HSE06 on r²SCAN+rVV10 geometries run on a free-standing (001) film of 6 cation layers cut from polar orthorhombic (Pca21) Hf0.5Zr0.5O2, polar axis c, Hf and Zr in alternate planes, with 1 × (3 O replaced by 2 N) on each face per 26 Å² cell, faces named by its polarization as cut (remark: not checked against measurements; the film left that phase as it relaxed, and what it became depends on the search; the k-mesh can miss a band edge) finished: ionization energy I at the face with positive polarization charge = 7.24 eV, IP on the negative side of the polarization = 7.01 eV, electron affinity of the positive polar surface = 2.94 eV, χ (P⁻ surface) = 2.71 eV, computed electronic band gap (counting any surface states) = 4.3 eV
one-shot HSE06 on r²SCAN+rVV10 orbitals and geometries run on isolated slab with 8 metal-atom layers built from bulk ferroelectric Pca21 ZrO2 in the (101) orientation, bulk P ∥ c, 1×2 cell, 3 × [OH⁻(ads) on the +P face, H⁺(ads) on the −P face] per 74 Å² cell (remark: not checked against measurements; sensitive to the arrangement of H; the k-mesh can miss a band edge) finished: ionization energy I at the face with positive polarization charge = 6.97 eV, IP on the negative side of the polarization = 6.05 eV, electron affinity of the positive polar surface = 2.29 eV, χ (P⁻ surface) = 1.37 eV, computed electronic band gap (counting any surface states) = 4.7 eV
r²SCAN+rVV10 run on isolated slab with 2 metal-atom layers built from bulk ferroelectric Pca21 HfO2 in the (111) orientation, polar axis along c, 4 H2O adsorbed on each surface per 45 Å² cell (remark: not checked against measurements; some molecules are loosely bound and turn easily; sensitive to the arrangement of H; the k-mesh can miss a band edge) finished: ionization energy I at the face with positive polarization charge = 5.66 eV, IP on the negative side of the polarization = 6.05 eV, electron affinity of the positive polar surface = 1.00 eV, χ (P⁻ surface) = 1.39 eV, computed electronic band gap (counting any surface states) = 4.7 eV